Relaxed structures from a DFT study of these cases:
- an O vacancy with added 2 H near the interface of amorphous Al2O3 on amorphous SiO2
- an O vacancy near the interface of amorphous Al2O3 on amorphous SiO2

They can include metastable forms and reference structures, such as a clean host or a free molecule. Learned potentials proposed many of the starting structures, and made any amorphous part.

A periodic cell (Al52H2O147Si35, charge +2), relaxed in r2SCAN:
236
Lattice="11 0 0 0 11 0 0 0 24.3453" pbc="T T T"
Al 5.378 1.004 0.093
Al 2.497 2.879 0.087
O 2.887 6.345 0.169
Si 7.138 7.435 0.234
O 4.188 8.727 0.341
O 1.029 1.949 0.354
Si 8.919 5.183 0.423
O 4.07 2.131 0.474
Al 6.011 4.826 0.542
O 2.358 10.324 0.573
Al 0.839 0.218 0.742
Al 10.526 2.827 0.858
O 7.659 4.369 1.13
O 9.488 1.536 1.24
O 6.076 6.558 1.166
Al 9.882 7.784 1.173
O 8.117 8.33 1.23
Al 3.819 10.058 1.552
O 5.168 0.187 1.717
O 2.627 3.654 1.738
O 9.548 6.076 1.681
O 1.872 8.019 1.652
Al 2.4 6.352 1.889
O 5.434 4.088 2.023
Al 4.175 2.923 2.131
O 10.929 3.574 2.426
O 0.635 10.874 2.518
Al 8.511 1.291 2.597
O 10.548 8.498 2.583
Al 7.473 9.085 2.816
Al 1.286 9.194 2.844
O 7.538 10.833 2.832
Al 7.104 4.098 2.947
Al 5.446 6.772 2.892
Al 10.341 5.179 3.002
O 1.217 5.578 2.953
O 5.888 8.431 3.041
O 7.069 2.268 3.109
O 3.088 9.876 3.148
Al 5.928 0.847 3.24
Al 1.546 3.719 3.151
O 3.693 6.467 3.156
O 4.368 1.967 3.605
O 8.742 4.392 3.631
Al 0.291 0.863 3.913
O 6.312 5.557 3.912
O 9.61 1.445 4.019
O 1.51 2.099 4.067
O 8.462 8.35 4.078
Al 10.25 7.937 4.287
O 2.809 4.083 4.377
O 10.24 6.19 4.491
O 1.009 8.522 4.483
Al 3.012 5.771 4.722
Al 3.878 10.275 4.655
O 5.558 10.828 4.674
Al 3.126 2.359 4.974
Al 9.061 5.047 5.273
O 0.243 10.858 5.431
Al 9.365 2.405 5.475
O 3.008 0.537 5.57
O 3.569 8.786 5.597
O 10.525 3.752 5.698
Al 6.177 5.867 5.727
Al 7.817 8.125 5.716
O 4.348 5.74 5.835
O 7.981 6.306 5.903
Al 1.891 8.33 5.947
O 8.166 3.58 6.02
O 1.931 6.575 6.13
O 7.972 9.948 6.11
O 6.101 7.655 6.195
O 9.935 8.373 6.177
Al 6.495 10.958 6.215
Al 9.688 10.398 6.392
Al 1.61 0.152 6.536
O 9.548 1.196 6.724
O 6.52 1.553 6.738
O 3.384 3.023 6.688
Al 4.707 8.459 6.888
O 6.013 4.533 7.011
Al 6.989 3.1 7.19
O 5.582 9.928 7.244
Al 4.276 4.548 7.261
O 1.669 9.529 7.326
Al 10.692 3.992 7.418
O 9.761 5.544 7.587
Al 10.077 7.345 7.605
O 1.246 1.424 7.693
O 1.347 4.285 7.783
H 8.802 5.482 7.917
Al 1.874 5.962 7.852
O 10.053 10.374 8.181
Al 10.544 1.159 8.32
Al 2.423 2.837 8.258
O 3.54 5.866 8.353
O 0.611 7.121 8.441
H 7.6 5.668 8.498
O 3.939 8.738 8.505
O 9.956 2.866 8.562
O 8.773 8.009 8.612
O 7.237 3.227 9.004
O 4.162 3.588 8.975
Al 2.393 9.398 9.007
Al 5.613 9.643 8.989
Al 8.82 9.682 9.241
Al 7.51 6.996 9.343
O 7.255 10.443 9.289
O 4.982 0.157 9.702
O 6.121 8.016 9.691
O 1.828 2.735 9.947
Al 8.79 3.029 9.887
Al 5.705 3.662 9.855
O 2.413 10.863 9.98
O 10.871 0.913 10.19
Al 3.65 5.367 10.181
O 1.724 5.479 10.17
Al 0.709 6.926 10.281
O 5.526 5.299 10.426
O 1.878 8.276 10.354
Al 6.581 0.697 10.452
O 8.38 1.411 10.652
Al 1.595 1.24 10.857
O 9.741 4.058 10.927
O 9.317 9.916 10.873
O 5.887 2.408 11.119
O 7.731 6.709 11.057
O 10.252 7.264 11.073
Al 3.996 10.837 11.128
Si 9.647 0.426 11.193
O 3.949 6.898 11.166
Al 1.453 3.959 11.287
Al 5.797 6.981 11.275
O 3.264 4.149 11.686
Si 2.898 8.028 11.679
O 3.681 9.354 11.947
O 5.853 10.926 11.905
O 3.068 1.012 12.068
Si 8.995 7.097 12.064
O 0.874 2.343 12.218
O 7.598 3.927 12.195
Si 9.168 4.313 12.443
Si 6.395 2.976 12.628
O 0.829 4.978 12.579
O 9.985 0.717 12.721
O 1.906 7.393 12.76
O 6.004 7.736 12.83
O 9.212 5.801 13.001
O 8.55 8.28 13.055
O 5.277 3.904 13.319
Si 3.659 4.047 13.29
Si 10.726 2.03 13.371
Si 6.096 0.24 13.488
O 6.866 1.69 13.484
O 9.724 3.266 13.504
Si 1.565 5.997 13.574
Si 3.218 1.121 13.719
Si 7.093 8.407 13.814
O 3.089 2.707 14.012
O 3.01 5.334 14.022
O 4.65 0.518 14.141
O 6.884 10.014 14.112
O 2.114 0.216 14.445
O 0.597 6.413 14.758
O 0.113 1.691 14.876
O 7.117 7.727 15.268
Si 1.052 0.603 15.623
O 0.242 10.334 16.138
Si 10.936 6.512 16.221
O 9.754 5.424 16.434
O 10.301 7.982 16.458
O 1.827 1.295 16.825
Si 6.877 7.841 16.867
O 5.389 7.294 17.19
O 1.127 6.255 17.264
Si 10.671 9.326 17.275
O 7.089 9.418 17.315
O 8.143 1.184 17.616
O 7.781 6.722 17.601
O 1.703 3.72 17.672
Si 8.819 5.503 17.77
O 3.195 8.315 17.893
O 8.169 4.004 17.963
O 9.444 9.986 18.063
Si 7.958 10.588 18.097
Si 1.865 2.199 18.15
Si 1.867 5.221 18.241
O 3.423 5.679 18.232
Si 4.216 7.105 18.256
O 0.711 8.973 18.439
Si 7.996 2.514 18.607
O 3.298 1.99 18.874
O 9.762 6.028 18.983
Si 2.208 8.983 18.978
O 0.743 1.677 19.226
O 6.512 2.278 19.247
O 2.634 10.496 19.247
O 7.289 10.763 19.576
O 1.14 5.222 19.698
O 4.727 7.257 19.808
Si 3.334 0.762 19.936
O 9.049 2.429 19.866
Si 6.332 0.945 20.171
O 4.835 0.383 20.257
Si 10.696 5.718 20.268
O 2.343 8.098 20.328
Si 0.8 1.352 20.835
Si 3.677 7.505 21.024
O 9.772 4.692 21.099
O 2.388 1.186 21.21
Si 9.597 3.124 21.238
O 0.008 6.848 21.345
O 10.992 0.057 21.352
O 0.077 2.567 21.609
O 6.632 1.352 21.681
O 3.369 6.184 21.888
O 4.304 8.605 22.036
O 9.867 8.935 22.171
O 8.585 2.848 22.469
Si 0.009 7.852 22.585
Si 10.084 10.473 22.576
O 8.676 0.231 22.755
Si 7.729 1.526 22.831
O 1.502 8.392 22.892
O 2.489 4.065 23.228
Si 3.43 5.36 23.268
Si 5.056 9.153 23.317
O 5.117 10.725 23.346
O 6.476 8.385 23.502
O 4.963 4.912 23.573
O 8.021 6.25 23.883
O 10.533 7.282 24.034
O 10.767 10.436 24.037
O 6.908 1.741 24.21
O 10.034 4.201 24.254
Al 2.389 8.429 24.34

A periodic cell (Al52H2O147Si35), relaxed in r2SCAN:
236
Lattice="11 0 0 0 11 0 0 0 24.3453" pbc="T T T"
Al 2.35 8.439 0.008
Al 5.303 0.963 0.123
Al 2.473 2.864 0.071
O 2.818 6.288 0.119
Si 7.129 7.397 0.176
O 4.17 8.639 0.296
O 1.016 1.915 0.365
Si 8.899 5.14 0.405
O 4.029 2.124 0.507
Al 5.981 4.772 0.528
O 2.415 10.265 0.621
Al 0.908 0.178 0.785
Al 10.492 2.782 0.852
O 7.638 4.34 1.121
O 6.062 6.516 1.086
O 9.395 1.537 1.206
Al 9.842 7.748 1.192
O 8.08 8.302 1.184
O 1.814 7.971 1.644
Al 3.892 9.884 1.645
O 5.135 0.131 1.711
O 2.569 3.71 1.662
O 9.522 6.028 1.66
Al 2.332 6.282 1.837
O 5.404 4.088 2.023
Al 4.099 2.977 2.174
O 10.874 3.544 2.407
O 0.638 10.847 2.535
Al 8.473 1.291 2.607
O 10.487 8.528 2.567
Al 7.363 9.108 2.749
Al 5.404 6.782 2.789
O 5.728 8.494 2.785
O 7.476 10.848 2.792
O 1.174 5.527 2.944
Al 1.26 9.144 2.896
Al 7.078 4.111 2.963
Al 10.293 5.144 3.016
O 3.675 6.424 3.024
O 7.037 2.276 3.113
Al 1.507 3.682 3.122
Al 5.868 0.843 3.238
O 3.058 9.777 3.193
O 4.37 1.936 3.566
O 8.707 4.367 3.718
O 6.332 5.647 3.828
Al 0.293 0.858 3.933
O 9.593 1.426 4
O 1.552 2.062 3.96
O 8.306 8.391 4.025
O 2.926 4.007 4.196
Al 10.136 8.041 4.281
O 10.131 6.279 4.366
O 0.913 8.548 4.531
Al 3.03 5.707 4.591
O 5.475 10.783 4.648
Al 3.786 10.211 4.729
Al 3.145 2.342 4.944
Al 8.994 5.223 5.329
Al 9.402 2.473 5.432
O 0.242 10.94 5.481
O 2.996 0.578 5.559
O 10.771 3.556 5.571
O 4.38 5.723 5.673
Al 6.147 5.999 5.679
Al 7.797 8.255 5.749
O 3.416 8.769 5.719
O 1.897 6.324 5.82
O 7.884 6.429 5.886
H 10.931 5.904 6.057
Al 1.68 8.189 6.103
O 9.721 8.518 6.088
O 7.888 10.1 6.082
Al 6.41 0.069 6.181
O 8.372 3.725 6.191
O 6.017 7.79 6.16
Al 9.627 10.492 6.379
O 6.502 1.73 6.489
Al 1.622 0.236 6.591
O 9.487 1.285 6.721
O 3.407 3.076 6.654
O 10.257 5.733 6.775
O 6.029 4.637 6.964
Al 4.638 8.552 6.957
Al 7.011 3.209 7.149
Al 4.269 4.638 7.149
Al 10.797 4.016 7.263
O 5.508 10.068 7.258
O 1.774 9.774 7.494
Al 10.472 7.561 7.555
O 1.238 1.574 7.678
Al 1.764 6.11 7.686
O 1.407 4.352 7.809
O 3.51 6.047 8.147
O 10.056 10.487 8.155
Al 10.542 1.269 8.28
Al 2.434 2.941 8.256
O 9.998 3.015 8.524
H 8.003 5.586 8.589
O 9.004 8.074 8.575
O 4.048 8.799 8.656
O 0.365 6.623 8.812
O 7.164 3.162 8.975
O 4.178 3.801 8.96
Al 5.696 9.691 8.997
Al 2.452 9.438 9.08
Al 8.877 9.72 9.217
Al 7.821 6.978 9.298
O 7.31 10.515 9.273
O 6.364 8.02 9.581
O 5.049 0.221 9.754
Al 8.775 3.131 9.79
Al 5.702 3.691 9.9
Al 3.817 5.602 9.905
O 1.988 2.742 9.985
O 2.47 10.876 10.101
O 10.915 1.008 10.16
O 5.646 5.367 10.359
O 2.068 5.46 10.352
O 1.954 8.225 10.384
Al 6.649 0.758 10.475
Al 0.831 6.769 10.475
O 8.42 1.494 10.615
Al 1.645 1.268 10.877
O 9.356 9.99 10.855
O 9.514 4.138 10.969
O 4.146 7.017 11.037
Si 9.686 0.506 11.141
O 7.931 6.806 11.065
O 5.954 2.501 11.226
Al 5.992 7.046 11.173
Al 4.047 10.868 11.174
Al 1.765 3.957 11.365
O 10.499 7.36 11.371
Si 3.039 8.027 11.662
O 5.942 10.95 11.933
O 3.42 3.925 11.973
O 3.753 9.38 11.997
O 3.132 1.012 12.176
O 0.951 2.364 12.231
Si 9.141 7.145 12.161
O 7.506 4.08 12.544
Si 9.098 4.358 12.52
O 0.927 5 12.551
O 10.014 0.774 12.68
Si 6.394 2.986 12.795
O 2.186 7.312 12.82
O 6.114 7.766 12.767
O 9.269 5.832 13.096
O 8.647 8.317 13.152
Si 10.773 2.065 13.338
Si 6.163 0.223 13.521
O 6.944 1.658 13.549
O 9.785 3.302 13.506
Si 3.674 3.896 13.558
Si 1.664 5.963 13.602
O 5.283 3.734 13.685
Si 3.263 1.027 13.818
Si 7.155 8.407 13.808
O 4.718 0.45 14.205
O 2.977 5.198 14.241
O 6.94 9.997 14.163
O 3.068 2.562 14.287
O 2.164 0.085 14.528
O 0.629 6.448 14.726
O 0.163 1.664 14.835
O 7.095 7.679 15.249
Si 1.047 0.561 15.609
O 0.18 10.325 16.128
Si 10.941 6.499 16.172
O 9.765 5.4 16.408
O 10.279 7.953 16.447
Si 6.863 7.797 16.837
O 1.763 1.248 16.859
O 1.11 6.242 17.246
O 5.376 7.258 17.181
Si 10.647 9.299 17.257
O 7.078 9.373 17.296
O 8.145 1.144 17.612
O 7.766 6.674 17.577
O 1.668 3.704 17.678
Si 8.824 5.473 17.738
O 8.182 3.966 17.94
O 3.193 8.31 17.884
O 9.422 9.934 18.076
Si 7.94 10.544 18.078
Si 1.823 2.181 18.152
Si 1.84 5.211 18.23
O 3.398 5.664 18.224
Si 4.2 7.085 18.243
O 0.703 8.953 18.412
Si 7.996 2.481 18.594
O 3.261 1.973 18.872
O 9.744 6.005 18.968
Si 2.192 8.962 18.967
O 0.71 1.684 19.248
O 6.507 2.247 19.229
O 2.605 10.474 19.265
O 7.248 10.717 19.545
O 1.12 5.229 19.694
O 4.713 7.233 19.792
Si 3.303 0.75 19.938
O 9.033 2.407 19.865
O 4.809 0.38 20.241
Si 6.316 0.911 20.151
Si 10.671 5.714 20.264
O 2.321 8.058 20.304
Si 0.771 1.345 20.851
Si 3.661 7.48 21.011
O 9.755 4.673 21.085
O 2.363 1.181 21.214
Si 9.558 3.108 21.245
O 10.97 0.041 21.346
O 10.955 6.852 21.342
O 0.032 2.544 21.637
O 6.643 1.281 21.656
O 3.365 6.152 21.862
O 4.288 8.601 21.991
O 9.849 8.946 22.204
O 8.512 2.852 22.449
Si 10.986 7.848 22.6
Si 10.092 10.482 22.609
O 8.692 0.252 22.803
Si 7.69 1.511 22.845
O 1.488 8.378 22.881
O 2.481 4.003 23.157
Si 3.401 5.315 23.242
Si 5.033 9.117 23.297
O 5.103 10.689 23.341
O 6.459 8.343 23.439
O 4.934 4.866 23.552
O 8.03 6.213 23.84
O 10.519 7.28 24.045
O 10.83 10.454 24.034
O 6.818 1.737 24.181
O 10.011 4.156 24.225

A periodic cell (Al52H2O147Si35, charge +1, net moment 1 μB), relaxed in r2SCAN:
236
Lattice="11 0 0 0 11 0 0 0 24.3453" pbc="T T T"
Al 2.349 8.452 0.014
Al 5.316 1.01 0.088
Al 2.471 2.906 0.066
O 2.846 6.356 0.17
Si 7.121 7.457 0.211
O 1.012 1.96 0.325
O 4.157 8.724 0.312
Si 8.885 5.199 0.412
O 4.046 2.176 0.452
Al 5.971 4.842 0.545
O 2.348 10.326 0.579
Al 0.839 0.232 0.751
Al 10.502 2.855 0.79
O 9.406 1.583 1.057
O 7.624 4.378 1.113
O 6.049 6.575 1.122
Al 9.848 7.768 1.223
O 8.095 8.341 1.216
Al 3.809 10.019 1.577
O 5.098 0.211 1.699
O 2.598 3.703 1.694
O 9.478 6.061 1.702
O 1.847 8.04 1.676
Al 2.359 6.361 1.896
O 5.403 4.117 2.033
Al 4.131 2.962 2.126
Al 8.439 1.293 2.414
O 10.896 3.581 2.364
O 0.592 10.911 2.524
O 10.519 8.508 2.61
O 7.452 10.873 2.718
Al 5.427 6.829 2.848
Al 7.398 9.131 2.776
O 1.156 5.582 2.917
O 5.783 8.517 2.886
Al 1.234 9.224 2.875
Al 7.074 4.147 2.951
Al 10.296 5.168 3.024
O 7.05 2.296 3.105
Al 1.51 3.742 3.107
O 3.688 6.468 3.134
O 3.035 9.877 3.146
Al 5.871 0.875 3.221
O 4.337 1.986 3.579
O 8.757 4.257 3.666
O 9.542 1.494 3.8
O 6.383 5.665 3.834
Al 0.213 0.965 3.89
O 1.49 2.135 3.999
O 8.373 8.472 4.065
O 2.795 4.084 4.312
Al 10.159 8.019 4.34
O 10.147 6.248 4.424
O 0.914 8.691 4.561
Al 3.09 5.738 4.709
Al 3.801 10.295 4.654
O 5.487 10.855 4.65
Al 9.007 2.794 4.902
Al 3.093 2.377 4.955
O 0.013 0.181 5.537
O 2.89 0.55 5.526
Al 9.121 5.237 5.52
O 10.404 3.685 5.568
O 3.5 8.814 5.598
O 4.473 5.527 5.744
Al 6.248 5.933 5.687
Al 7.831 8.269 5.755
O 7.854 3.884 5.864
O 7.942 6.474 5.934
O 1.994 6.535 6.027
Al 1.837 8.314 5.975
O 6.021 7.736 6.074
O 7.874 10.101 6.136
Al 6.338 0.08 6.229
O 9.801 8.302 6.154
Al 9.379 0.019 6.332
O 8.697 1.638 6.319
Al 1.51 0.149 6.525
O 3.397 3.045 6.66
O 6.078 1.671 6.797
Al 4.664 8.493 6.867
Al 7.38 2.716 7.082
O 9.894 5.498 7.227
O 5.517 9.965 7.244
Al 10.686 3.931 7.274
Al 4.318 4.529 7.266
O 6.079 4.854 7.326
O 1.601 9.551 7.354
Al 10.022 7.225 7.525
O 1.348 1.411 7.74
Al 1.826 5.903 7.737
O 1.334 4.207 7.75
H 6.71 5.248 7.986
O 9.877 10.858 8.072
Al 2.48 2.834 8.264
O 3.48 5.806 8.311
O 0.588 7.05 8.407
O 10.004 2.775 8.502
O 3.941 8.717 8.523
H 7.75 5.74 8.611
O 8.868 8.102 8.611
Al 10.861 1.232 8.664
O 7.345 3.151 8.912
O 4.155 3.55 8.971
Al 2.393 9.385 9.017
Al 5.605 9.623 8.977
Al 8.85 9.809 9.117
O 7.247 10.472 9.236
Al 7.633 7.098 9.374
O 4.982 0.115 9.728
Al 5.769 3.615 9.727
O 6.167 8.02 9.702
Al 8.856 3.006 9.876
O 1.805 2.671 9.97
Al 3.654 5.306 10.148
O 2.44 10.814 10.069
O 1.728 5.427 10.217
Al 0.717 6.882 10.212
Al 6.589 0.679 10.424
O 10.984 0.835 10.379
O 5.55 5.235 10.372
O 1.896 8.223 10.357
O 8.451 1.382 10.67
O 9.343 9.892 10.784
O 9.919 3.957 10.927
Al 1.714 1.208 10.986
O 5.939 2.385 11.035
O 7.771 6.694 11.073
O 10.308 7.201 11.108
O 3.98 6.835 11.15
Al 5.83 6.934 11.238
Al 4.04 10.754 11.163
Si 9.659 0.364 11.258
Al 1.431 3.936 11.297
O 3.268 4.083 11.683
Si 2.92 7.96 11.671
O 5.894 10.903 11.905
O 7.712 3.849 12.041
O 3.708 9.279 11.986
O 3.185 0.978 12.128
Si 9.042 7.043 12.076
O 0.943 2.27 12.319
Si 9.268 4.245 12.414
Si 6.462 2.969 12.526
O 0.851 4.896 12.656
O 9.985 0.636 12.795
O 1.953 7.333 12.783
O 6.051 7.712 12.802
O 9.236 5.725 12.995
O 8.612 8.219 13.087
O 5.366 3.927 13.218
Si 3.734 4.022 13.26
O 6.904 1.699 13.43
Si 10.751 1.957 13.415
Si 6.171 0.228 13.476
O 9.738 3.191 13.513
Si 1.617 5.944 13.592
Si 3.33 1.1 13.774
Si 7.133 8.381 13.791
O 3.078 5.294 14.018
O 3.241 2.687 14.054
O 6.983 10.002 14.078
O 4.748 0.466 14.198
O 2.199 0.223 14.494
O 0.664 6.367 14.796
O 0.133 1.642 14.928
O 7.104 7.721 15.26
Si 1.112 0.581 15.654
Si 10.963 6.49 16.233
O 0.325 10.292 16.154
O 9.775 5.408 16.454
O 10.321 7.962 16.45
O 1.866 1.287 16.861
Si 6.873 7.828 16.858
O 5.388 7.277 17.196
O 1.125 6.252 17.312
Si 10.688 9.305 17.27
O 7.083 9.404 17.315
O 8.139 1.178 17.609
O 7.787 6.712 17.59
O 1.699 3.711 17.708
Si 8.828 5.497 17.781
O 3.183 8.295 17.887
O 8.176 3.997 17.979
O 9.447 9.986 18.018
Si 7.958 10.579 18.084
Si 1.871 2.191 18.184
Si 1.863 5.211 18.28
O 3.421 5.664 18.261
Si 4.212 7.094 18.261
O 0.696 8.957 18.464
Si 7.996 2.502 18.611
O 3.295 1.99 18.926
O 9.755 6.031 19.004
Si 2.202 8.967 18.977
O 0.74 1.65 19.238
O 6.508 2.264 19.244
O 2.645 10.479 19.234
O 7.295 10.753 19.567
O 1.128 5.208 19.733
O 4.725 7.262 19.807
O 9.044 2.398 19.871
Si 3.332 0.735 19.956
Si 6.335 0.93 20.173
O 4.839 0.362 20.26
Si 10.678 5.701 20.296
O 2.332 8.083 20.324
Si 0.786 1.322 20.847
Si 3.673 7.511 21.025
O 9.74 4.66 21.092
O 2.37 1.128 21.228
Si 9.59 3.091 21.247
O 10.94 0.046 21.345
O 10.983 6.81 21.395
O 0.082 2.557 21.608
O 6.637 1.345 21.677
O 3.366 6.197 21.89
O 4.3 8.631 22.004
O 9.854 8.913 22.191
O 8.595 2.796 22.483
Si 10.993 7.835 22.624
Si 10.06 10.454 22.59
O 8.632 0.173 22.768
Si 7.715 1.491 22.855
O 1.487 8.387 22.894
O 2.448 4.085 23.196
Si 3.395 5.375 23.274
Si 5.029 9.17 23.305
O 5.076 10.743 23.321
O 6.457 8.416 23.484
O 4.923 4.908 23.574
O 8.009 6.274 23.861
O 10.774 10.45 24.03
O 10.529 7.291 24.083
O 6.867 1.717 24.214
O 10.008 4.247 24.206

A periodic cell (Al52H2O147Si35, charge +1, net moment 1 μB), relaxed in r2SCAN:
236
Lattice="11 0 0 0 11 0 0 0 24.3453" pbc="T T T"
Al 2.366 8.423 0.012
Al 5.345 1.016 0.107
Al 2.468 2.897 0.109
O 2.865 6.338 0.186
Si 7.107 7.414 0.248
O 4.167 8.723 0.345
O 1.004 1.959 0.368
O 4.037 2.142 0.493
Si 8.893 5.166 0.458
Al 5.995 4.803 0.584
O 2.343 10.317 0.573
Al 0.83 0.223 0.746
Al 10.493 2.825 0.877
O 9.438 1.539 1.224
O 7.644 4.359 1.184
O 6.045 6.541 1.177
Al 9.844 7.76 1.205
O 8.084 8.315 1.235
Al 3.802 10.051 1.565
O 5.139 0.192 1.715
O 2.591 3.68 1.746
O 9.531 6.054 1.707
O 1.829 8.007 1.657
Al 2.356 6.335 1.91
O 5.41 4.082 2.059
Al 4.134 2.94 2.161
O 10.88 3.572 2.441
O 0.602 10.875 2.507
Al 8.483 1.29 2.6
O 10.505 8.519 2.587
Al 7.424 9.094 2.809
Al 1.247 9.195 2.845
O 7.498 10.839 2.807
Al 5.407 6.772 2.902
Al 7.097 4.112 3.021
O 1.182 5.565 2.985
O 5.834 8.44 2.995
O 7.05 2.273 3.123
Al 10.272 5.157 3.078
O 3.048 9.872 3.142
Al 5.897 0.858 3.246
Al 1.501 3.712 3.173
O 3.657 6.465 3.16
O 4.348 1.959 3.61
O 8.712 4.404 3.754
Al 0.267 0.864 3.917
O 6.275 5.573 3.924
O 9.579 1.421 4.009
O 1.521 2.067 4.014
O 8.408 8.371 4.071
Al 10.204 7.966 4.3
O 2.789 4.067 4.375
O 10.207 6.232 4.492
O 0.975 8.537 4.478
O 5.52 10.787 4.635
Al 2.975 5.76 4.726
Al 3.835 10.271 4.651
Al 3.104 2.348 4.982
O 0.222 10.867 5.431
Al 9.345 2.409 5.464
Al 9.121 5.125 5.468
O 2.98 0.531 5.571
O 10.622 3.612 5.62
O 3.518 8.788 5.591
Al 6.145 5.886 5.747
Al 7.754 8.15 5.71
O 4.321 5.71 5.826
O 7.909 6.361 5.909
Al 1.842 8.327 5.946
O 8.24 3.615 6.135
O 1.905 6.573 6.101
O 7.93 9.954 6.111
O 6.025 7.689 6.174
O 9.909 8.408 6.163
Al 6.462 10.972 6.169
Al 9.659 10.392 6.397
Al 1.581 0.15 6.543
O 6.48 1.613 6.512
O 9.495 1.182 6.718
O 3.373 3.002 6.688
Al 4.657 8.501 6.886
O 5.996 4.547 7.051
Al 6.97 3.087 7.166
O 9.932 5.553 7.169
O 5.526 9.982 7.216
Al 10.691 3.991 7.336
Al 4.237 4.547 7.259
O 1.648 9.525 7.327
Al 10.026 7.246 7.521
O 1.226 1.412 7.702
O 1.347 4.256 7.781
Al 1.799 5.947 7.811
O 10.046 10.381 8.179
Al 10.506 1.18 8.315
Al 2.385 2.828 8.265
O 3.471 5.872 8.336
O 0.564 7.126 8.43
O 9.96 2.889 8.542
O 3.927 8.766 8.513
O 8.768 7.983 8.584
H 7.808 5.483 8.689
O 7.124 3.018 8.973
O 4.092 3.6 8.974
Al 2.369 9.406 9.004
Al 5.608 9.682 8.96
H 8.4 4.965 9.242
Al 8.815 9.668 9.213
O 7.257 10.465 9.216
Al 7.478 7.017 9.301
O 4.989 0.21 9.654
O 6.109 8.054 9.678
Al 5.657 3.638 9.805
Al 8.791 3.165 9.867
O 1.793 2.73 9.964
O 2.421 10.871 9.973
O 10.877 0.893 10.194
Al 3.598 5.342 10.153
O 1.669 5.481 10.194
Al 0.678 6.94 10.234
Al 6.612 0.766 10.358
O 5.518 5.293 10.363
O 1.855 8.282 10.351
O 8.394 1.45 10.601
Al 1.588 1.233 10.863
O 9.267 9.929 10.858
O 10.015 3.917 11.003
O 7.705 6.715 11.024
O 5.844 2.424 11.102
O 3.933 6.883 11.132
O 10.24 7.243 11.075
Al 4.02 10.855 11.084
Si 9.619 0.443 11.161
Al 5.774 6.982 11.232
Al 1.332 3.957 11.276
Si 2.902 8.03 11.65
O 3.238 4.155 11.655
O 5.906 10.952 11.831
O 3.713 9.351 11.882
O 3.1 1.016 12.047
O 7.737 3.829 11.996
Si 8.972 7.061 12.038
O 0.894 2.284 12.281
Si 9.287 4.254 12.434
Si 6.452 3.007 12.54
O 9.927 0.712 12.707
O 0.847 4.959 12.651
O 1.943 7.407 12.772
O 5.99 7.743 12.793
O 9.188 5.751 12.962
O 8.548 8.229 13.056
O 5.367 3.999 13.212
Si 3.727 4.079 13.223
Si 6.145 0.263 13.41
O 6.887 1.733 13.438
Si 10.71 1.975 13.389
O 9.738 3.24 13.577
Si 1.623 6.004 13.578
Si 3.283 1.143 13.685
Si 7.081 8.413 13.771
O 3.223 2.73 13.986
O 3.083 5.352 13.996
O 6.928 10.031 14.044
O 4.703 0.5 14.089
O 2.183 0.257 14.445
O 0.673 6.427 14.785
O 0.077 1.59 14.892
O 7.061 7.752 15.24
Si 1.106 0.584 15.619
Si 10.972 6.515 16.223
O 0.383 10.273 16.163
O 9.793 5.42 16.432
O 10.313 7.977 16.46
O 1.847 1.33 16.812
Si 6.872 7.852 16.842
O 5.394 7.308 17.218
O 1.139 6.275 17.297
Si 10.704 9.314 17.276
O 7.106 9.424 17.295
O 7.795 6.727 17.548
O 8.143 1.202 17.586
O 1.71 3.738 17.692
Si 8.832 5.513 17.748
O 8.171 4.017 17.945
O 3.186 8.312 17.912
O 9.468 10.026 18.005
Si 1.868 2.212 18.148
Si 7.972 10.604 18.062
Si 1.871 5.235 18.27
O 3.43 5.684 18.27
Si 4.22 7.114 18.28
O 0.686 8.938 18.487
Si 7.994 2.525 18.584
O 3.296 1.989 18.88
O 9.751 6.043 18.98
Si 2.194 8.97 18.999
O 0.74 1.68 19.21
O 6.506 2.282 19.218
O 2.615 10.489 19.244
O 7.3 10.774 19.543
O 1.127 5.232 19.719
O 9.042 2.433 19.845
O 4.732 7.271 19.83
Si 3.326 0.752 19.93
Si 6.329 0.945 20.14
O 4.834 0.37 20.223
Si 10.675 5.728 20.273
O 2.339 8.088 20.348
Si 0.787 1.355 20.819
Si 3.678 7.509 21.048
O 9.744 4.692 21.083
O 2.373 1.172 21.201
Si 9.585 3.123 21.223
O 10.948 0.074 21.317
O 10.976 6.847 21.363
O 6.62 1.353 21.649
O 0.074 2.581 21.585
O 3.388 6.187 21.914
O 4.29 8.629 22.041
O 9.857 8.947 22.164
O 8.574 2.834 22.448
Si 10.981 7.856 22.604
Si 10.062 10.489 22.56
O 8.641 0.222 22.748
Si 7.701 1.526 22.817
O 1.482 8.376 22.906
O 2.475 4.067 23.23
Si 3.425 5.356 23.294
Si 5.043 9.155 23.334
O 5.12 10.727 23.356
O 6.45 8.361 23.507
O 4.951 4.893 23.605
O 7.994 6.224 23.906
O 10.488 7.3 24.048
O 10.773 10.479 24
O 6.864 1.767 24.18
O 9.998 4.19 24.255
